1. bare Rh(111) slab, surface Rh atom (bonded to 9 Rh, and to N of the adsorbate; 0.1 Å above the adsorbate-free surface's top heavy atom) beside intact adsorbed HNMe2, adsorbed at an areal density of 1.01/nm²: r2SCAN+rVV10 shortest bond length Rh-Rh 2.69 Å, longest bond length Rh-Rh 2.74 Å, bond length Rh-N (to the adsorbate) 2.15 Å